DFT results

| Compound | Symmetry | System | Functional | Remark | Result |
|---|---|---|---|---|---|
| the reactant complex of the gas-phase ligand exchange AlF3 + Si2H6 → AlHF2 + SiH3SiH2F | - | singlet | ωB97X-D3(BJ) | - | Si-F internuclear distance for the bond formed in going from reactants to products 3.09 angstrom; bond order (Mayer) of the Si–F bond formed on going from reactants to products 0.00 |
| cubic Al3Sc | Pm-3m | Cl-on-Al substitution | r²SCAN + defect scattering theory | not checked against measurements | residual resistivity increase per at.% of defects, dilute limit 24.1 μΩ cm per at.% |
| reaction Ni(dmap)2* → Ni(CH3N(CH3)CH2C(CH3)O)(dmap)* + H* on Si-terminated NiSi2(111) | - | dmap: 1-dimethylamino-2-propoxide | r²SCAN+rVV10//rev-vdW-DF2 | this method puts whole depositions too far uphill | surface reaction energy ΔE, each adsorbate in its own cell -1.64 eV |
| wurtzite AlN | P63mc | B on Al's site next to a vacancy of N, charge -1 | r²SCAN | such values missed their lab check | initial-state ΔEB(N 1s), defective minus perfect crystal, for a single atom 3.6 Å from the defect centre (lower signed value of 2 site types there) -0.52 eV; initial-state N 1s core-level shift (CLS, binding-energy scale) from pristine bulk for one atom in the shell 3.6 Å from the defect center, higher in value of the shell's 2 site classes -0.34 eV; initial-state N 1s core-level binding energy shift relative to the pristine crystal for an atom 4.7 Å from the defect center -0.53 eV; initial-state N 1s core-level binding energy shift relative to the pristine crystal for an atom 5.5 Å from the defect center -0.55 eV |
| W-doped 180° (010) domain wall (W on the Hf site) in the polar orthorhombic Pca2_1 phase of HfO2 | - | locally Pbca boundary, tetragonal motif reversed, polar layers not offset, defect with charge +2 at (0, 0, 0) in the paraelectric parent cell, 53 Å² of boundary per defect | LDA on r²SCAN+rVV10 geometries | not checked against measurements; uncorrected for its images' field, which can attract the wall | defect-to-DW binding energy (positive means attraction) -0.009 eV; absolute energy difference between the two domains 0.001 eV |
| Si | - | Se on a lattice site (Se_Si) | r²SCAN | may be far off, from a poor partition | QTAIM charge of the Se atom with the defect in the +2 charge state -0.98 e; QTAIM charge of the Se atom with the defect in the +1 charge state -0.89 e; QTAIM charge of the Se atom with the defect in the 0 charge state -0.84 e |
| a single Ir adatom on Mo(211) | - | - | RPBE | the same calculation in r2SCAN+rVV10 missed its lab check on metal adatoms | E_ads (vs. isolated atom, negative = bound) -6.790 eV |
| Pt2Al | Pmma | r2SCAN structure, axes b < c < a | LAK + Boltzmann transport with a constant mean free path | not checked against measurements | transverse Lorentz-force magnetoresistance Δρ/ρ (mean over three axes, B × MFP = 100 T nm) 3.1 %; transverse Lorentz-force magnetoresistance Δρ/ρ (mean over three axes, B × MFP = 1000 T nm) 92 %; longitudinal orbital magnetoresistance Δρ/ρ at Bℓ = 100 T nm, averaged over three axes 1.0 %; longitudinal orbital magnetoresistance Δρ/ρ at Bℓ = 1000 T nm, averaged over three axes 15 % |
| GaInO4Zn | P2/m | Si–vacancy complex (Si_Ga–V_In), Ga and Zn ordered in rows, charge -1, spin 1/2, on the In site with 6 O at a mean 2.19 Å, about C1 symmetry, nucleus: Zn with 5 O at 1.96 to 2.18 Å, 2.02 Å from the atom with the most spin | DD-PBE0 on HSE06 geometries | - | quadrupole coupling constant of ⁶⁷Zn 7.05 MHz; site spin magnetisation (Voronoi-cell integration) 0.006 electrons |
| HfN | Fm-3m | vacancy-mediated Ni diffusion, substitutional on the Hf site, paired with V_Hf | r²SCAN | not checked against measurements; activation energies built on it missed their lab check | activation energy for migration in three dimensions 2.87 eV; energy of the highest solute–vacancy exchange transition state above the lowest-energy solute–vacancy pair 2.87 eV |
| electron-induced dipolar dissociation of gaseous AsCl2(SH) into AsCl2⁺ and SH⁻ | - | - | r²SCAN-D4//ωB97X-D3(BJ) | not checked against measurements | thermochemical threshold at 0 K 8.90 eV |
| gaseous ZrEtCl3 | - | - | PBE0-D3(BJ) | - | magnitude of the dipole moment 1.74 D; highest occupied molecular orbital eigenvalue, ε_HOMO -7.87 eV; calculated HOMO–LUMO gap 5.67 eV; zero-point energy (ZPE) 175.5 kJ mol⁻¹; standard-state entropy at 298 K 427 J/(mol K); harmonic vibrational frequency of the most intense IR band 420 cm⁻¹ |
| amorphous In-Ga-Zn-O (In:Ga:Zn = 1:4:1) | - | Ga atom (neighbours O at 1.84, 1.87 and 1.87 Å; nearest metal In at 3.03 Å; 1.81 Å from the defect) with the most spin in its sphere at an O vacancy (charge +1; the missing O was bonded to 2 Ga and 1 Zn; nearest metals Ga at 1.8 Å, Ga at 1.9 Å, Zn at 2.2 Å, Zn at 3.6 Å and Zn at 3.7 Å) | LAK on r²SCAN geometries | not checked against measurements; a learned potential made the glass; the isotropic part lacks core polarization; this form is never the stable one in HSE06 | isotropic hyperfine parameter for ⁶⁹Ga 1350 MHz; smallest-magnitude principal value of the ⁶⁹Ga hyperfine tensor 1290 MHz; ⁶⁹Ga HFC tensor principal value of intermediate magnitude 1294 MHz; ⁶⁹Ga hyperfine tensor eigenvalue of greatest magnitude 1466 MHz |
| H-saturated Si(001)-(2×1) surface | - | neutral N atom on Si's site, 2.36 nm² supercell | r²SCAN+rVV10 | includes a rearrangement of the surface; its k-points omit Γ, so the gap may be too wide | highest occupied level of the slab (with N in the ninth atomic layer, relative to vacuum) -4.82 eV; lowest unoccupied level of the slab (with N in the ninth atomic layer, relative to vacuum) -3.98 eV |
| the reaction Ru(Me-amd)* → Ru(CH3NC(CH3)NCH2)* + H* on Ru(10-11) | - | Me-amd: N,N'-dimethylacetamidinate | harmonic transition-state theory on rev-vdW-DF2 | this method missed its lab check on barriers | log10 of the forward rate coefficient in s⁻¹ at 200 °C 8.5; log10 of the forward rate coefficient in s⁻¹ at 300 °C 9.4; log10 of the forward rate coefficient in s⁻¹ at 400 °C 10.1; log10 of the backward rate constant in site⁻¹ s⁻¹ at 300 °C and unit coverages 4.8 |
| [In(NH2OH)(OH)(H2O)4]²⁺(aq) | - | octahedral, singlet, ligand bound by 1 O on N, protonated at amine N; ligand, in any protonation state: hydroxylamine | B3LYP-D4/C-PCM with no outer waters | - | maximum harmonic vibrational wavenumber 3803 cm⁻¹ |
| α-Al2O3 | R-3c | vacancy of Al, charge 0, spin 3/2, about C3 symmetry, nucleus: Al with 6 O at 1.84 to 1.99 Å, 1.87 Å from the atom with the most spin, mean of 3 alike | HSE | the ground state is unsure; the isotropic part lacks core polarization | aluminum-27 A-tensor principal value closest to zero -5.77 MHz; aluminum-27 A-tensor principal value ranked second by magnitude -6.86 MHz; largest-magnitude principal value of the ²⁷Al hyperfine tensor -7.26 MHz |
| amorphous HfO2 surface with an OH density of 6.7 nm⁻² | - | reaction O-H* + HfCp(NMe2)3 → O-Hf(C5H5)(NMe2)2* + HNMe2 (HfCp(NMe2)3 = (cyclopentadienyl)tris(dimethylamido)hafnium) at a full inhibitor layer of benzenethiol (bound by PhSH + OH* → C6H5S* + H2O; 4.2 per nm²), less one molecule per cell,, 1.19 nm² supercell | ωB97M-V//r²SCAN+rVV10 | not checked against measurements; a surface atom is drawn up, over an unknown barrier; one patch of a glass that a learned potential made | adsorbed-product state energy with respect to the isolated reactants -1.16 eV; reaction energy between isolated reactants and isolated products -0.47 eV |
| thermal ALD of RhAl on Al/Rh-terminated RhAl(110) from [RhCl(PF3)2]2, then Al(CH3CH(CH2)CH3)3 | - | doses: 10 Pa for 2 s then 100 Pa for 10 s, with 5 s purges | a mean-field microkinetic model on r²SCAN+rVV10//rev-vdW-DF2 (worse than guessing on published processes) | this model missed its lab check; growth from the precursor alone may be false; saturation is unsure, as dense layers rebuild the surface; self-limited growth, off the film's composition, with solid C favoured | net Al gain per ALD cycle at a substrate temperature of 100 °C 0.76 atoms/nm²; net Rh gain per ALD cycle at a substrate temperature of 100 °C 10 atoms/nm² |
| clean cubic TaN(100) in a distorted geometry | - | C atom (in C3H9Si; bonded to 3 H and Si; C-Si 1.89 Å; one of 2 alike) of reacted SiMe3(NHSiMe3) (split into C3H10NSi (on Ta) and C3H9Si (on Ta)), adsorbed at an areal density of 0.65/nm² | RPBE ΔSCF on r²SCAN+rVV10 geometries | its lab check passed, but had no case like this; the thin slab distorts; the surface is metastable, as it has a lower form; the slab is probably too thin, so it may be 0.4 eV off; other products may be lower | C 1s core-level binding energy relative to EF (calibrated against one experimental peak) 284.43 eV |
| α-AlF3(01-12) at its fivefold site | - | reaction Al* + F* + HI(g) → AlI* + HF(g) at a top Al atom (originally bonded to 5 F), 1.92 nm² cell | r²SCAN+rVV10 | not checked against measurements; a state may be metastable | reaction energy of the ligand's uptake 1.05 eV |
| the gas-phase reaction Ir(Me-amd)(cod) → Ir(Me-amd) + cod | - | Me-amd: N,N'-dimethylacetamidinato, cod: 1,5-cyclooctadiene | a collision-limit estimate on r²SCAN-D4//PBE0-D3(BJ) | not checked against measurements | log10 of the upper limit to the high-pressure-limit rate constant (s⁻¹) at 200 °C -33.3; log10 of the upper limit to the high-pressure-limit rate constant (s⁻¹) at 300 °C -23.8; log10 of the upper limit to the high-pressure-limit rate constant (s⁻¹) at 400 °C -17.2 |
| OH-terminated α-cristobalite SiO2(101), 4.9 single SiOH/nm² | - | reaction O-SiMe2(NMe2)* + NH2 → O-SiMe2(NMeCH2)* + NH3 (hydrogen abstraction by a radical; following O-H* + SiMe2(NMe2)2 → O-SiMe2(NMe2)* + HNMe2; the grafted Si is bonded to one O of the surface), 1.63 nm² surface cell | r²SCAN+rVV10 | not checked against measurements | ΔE_ads before reaction (negative if bound) -0.11 eV; energy of the separated products relative to the separated reactants -0.60 eV; energy of reaction from isolated reactants to adsorbed products, before any product desorbs -0.76 eV; desorption energy of the gaseous product 0.16 eV |
| aqueous exchange reaction with reactants CH3COOH + Hf(OH)3(OHf(OH)3) and products Hf(OH)3(OC(O)(CH3)) + Hf(OH)4 | - | 1 M in pure H2O, no dissociation, no explicit solvent waters | LC-ωPBE-D3(BJ)/SMD//B3LYP-D4 | checked against only a few measurements | ΔG of reaction (25 °C) 3.9 kJ mol⁻¹ |
| gas-phase reaction In(acac)3 + HF → InF(acac)2 + Hacac | - | acac: acetylacetonato | ωB97M-V//PBE0-D3(BJ) | not checked against measurements | molar enthalpy of reaction, Δ_rH_m, at 298 K 39.5 kJ mol⁻¹; ΔGr at 298 K and 1 bar 19 kJ mol⁻¹; ΔGr at 500 K and 1 bar 5 kJ mol⁻¹; ΔGr at 700 K and 1 bar -9 kJ mol⁻¹ |
| t-Hf0.5Zr0.5O2 (112) slab in vacuum (P42/nmc, 8 cation layers) | - | bare slab biaxially strained by +1.5%, Hf and Zr on alternating cation planes, indices based on a 3.6 × 3.6 × 5.2 Å unit cell | LDA on r²SCAN+rVV10 geometries | not checked against measurements; it may have no barrier to the lower form; only metastable | surface energy σ (mean of both faces, relative to the equally strained crystal) 1.86 J/m^2; excess energy over the strain-free bulk monoclinic polymorph (P21/c) 663.0 meV per cation; abs(E_vac(top face) − E_vac(bottom face)) 0.00 eV |
| Au | - | Au-vacancy-assisted migration of Au-site Ge, path: the lowest for long-range travel | GGA-PBEsol | a rival form or path lies close; this method missed its lab check | Em(ΔV/V0 = -1.5%, hydrostatic strain) 0.552 eV; Em(ΔV/V0 = +1.5%, hydrostatic strain) 0.486 eV; Em at -2% biaxial (111) in-plane strain, most favourable orientation 0.479 eV; Em at +2% biaxial (111) in-plane strain, most favourable orientation 0.455 eV; Em under [100] uniaxial stress at -1% strain (most favourable orientation) 0.505 eV; Em under [100] uniaxial stress at +1% strain (most favourable orientation) 0.481 eV |
| hydrogenated amorphous silicon, with 10% H (modelled as H12Si108) | - | reaction Si-Si + H2 → Si-H + H-Si of one molecule with one Si-Si bond, at one 2.44 Å bond picked as typical, with the attacked Si bonded to 4 Si, and the leaving Si to 4 Si at angles of 99°, 107° and 132° to the bond | PBE0-D3(BJ) on r²SCAN+rVV10 geometries | barely checked against measurements; a learned potential made the glass; other bonds change too; probably about 0.2 eV too low, to judge by coupled cluster on molecules; the highest of 4 saddles | activation energy relative to the molecule's lowest-energy state next to the bond 2.34 eV |
| GaN (wurtzite), Lu content 8.33% of cation sites | - | (0001) film biaxially strained by -3%, one Ga44Lu4N48 SQS, P reversal in 48 f.u., lowest path found, path unconstrained | LDA | not checked against measurements | switching barrier Eb 119.2 meV per formula unit |
| vacant O site near the interface of (001)-oriented monoclinic HfO2 on amorphous SiO2 | - | d = 2.5 Å from interface 1 into the monoclinic HfO2 layer, site with 4 Hf nearest neighbours | HSE | one site in one model; a metastable level; this method missed its lab check; includes rebonding | vertical trap level, charge +2 to +1, above the monoclinic HfO2 valence band edge 5.48 eV; relaxation energy after the vertical transition from charge +2 to +1 1.88 eV; vertical trap level, charge +1 to +2, above the monoclinic HfO2 valence band edge 1.70 eV; relaxation energy after the vertical transition from charge +1 to +2 1.90 eV; 1D configuration coordinate offset ΔQ, charge states +2/+1 9.7 amu^½ Å |
| wurtzite GaN co-doped with Li (8.33% of cation sites) and Ta (8.33% of cation sites) | - | cell and ions relaxed to zero stress, single Ga40Li4Ta4N48 SQS cell | LDA | not checked against measurements | a 3.192 angstrom; lattice parameter c 5.130 angstrom |
| GaSb | F-43m | Ca solute atom at an Ga lattice site, coherent TB on (111),, rotational twin, charge state -1 | r²SCAN | not checked against measurements | dopant segregation energy at the site closest to the fault plane, taken from the side of the polar fault with the lower dopant energy, negative values meaning segregation is favored -0.065 eV; minimum segregation energy over sites near the planar fault, for the side of the polar fault on which the defect has the lower energy, negative if bound to the fault -0.085 eV |